an O vacancy with added N near the interface of amorphous HfO2 on amorphous In3GaZn2O8, 2.9 Å into the amorphous In3GaZn2O8 from interface 1
functional: HSE06
remark: one site in one model; shallow levels aren't counted; the passivant doesn't stay bonded at the defect; includes a wider rearrangement of the stack; a more oxidized form may be more stable; its depth differs with its charge
energetically favored charge state with the Fermi level at the top of the valence band of amorphous In₃GaZn₂O₈: 5 e